DFT results

Ta2WCo9 (R3m) (+0.75% uniaxial strain along [0001]) was studied in EAM (force field), where its volume equals 12 Å³/atom.
In4GaPSb4 (Cm) was studied in rSCAN (remark: doubtful: it includes the strain energy of another functional's geometry), where its ΔHf equals -0.2 eV per atom.
Within PBEsol, Ba2PbO4 (Pbam) (on the lattice of Sr2PbO4) is found to have a static relative permittivity of 13.
Within PBE, Cd2ZnS2Se (P3m1) (+3.6% uniaxial strain along [11-20], other dimensions held) is found to have a lowest optical phonon frequency at Γ (imaginary shown as negative) of 39.09 cm-1.
Within RPBE, a free-standing 2D crystal of Bi2ScIn3Sb2Te12 (+3% biaxial strain in its plane) is found to have an electron affinity (EA) of 4.9 eV.
Ta2NbRu3 (P4/mmm) (-3% biaxial strain in the (001) plane, other dimensions held) was studied in PET-OMAD-S (machine-learned potential), where its E_strain equals 43.62 meV atom⁻¹ and its half-trace of the in-plane stress tensor (compression negative) equals -16.37 GPa.
TlScF4 (P4/mmm) (+3% uniaxial strain along [001], other dimensions held) was studied in PBE, where its calculated band gap equals 4.4 eV.
LiMoSe2 (R-3m) was studied in PET-OMAD-S (machine-learned potential), where its volume equals 17 Å³/atom.